Computed values

MnPdN2 in I-42d / AM05 / calculated band gap 0.00 eV
MAX-phase niobium gallium carbide, +2.4% uniaxial strain along [11-20], other dimensions held / HSE / calculated band gap 0.00 eV